{"compound": "monoclinic HfO2(-111) hydroxylated to 2.3 OH/nm² at terminal sites and 2.3 OH/nm² at bridging sites", "system": "reaction Ru(tmm)(CO)3 → RuC7H6O3* (in which the surface's O-H bond parts; Ru(tmm)(CO)3 = tricarbonyl(trimethylenemethane)ruthenium) at a full inhibitor layer of (dimethylamino)trimethylsilane (bound by SiMe3(NMe2) + H* → SiC3H9* + C2H7N; 3.1 per nm²), 1.31 nm² supercell, gas pressure 10 Pa", "method": "transition-state theory on r²SCAN+rVV10", "remark": "not checked against measurements; a higher saddle may lie on the way; other bonds change too; with estimated vibrations", "log10 of the backward rate constant (s⁻¹) at 250 °C": 9.9}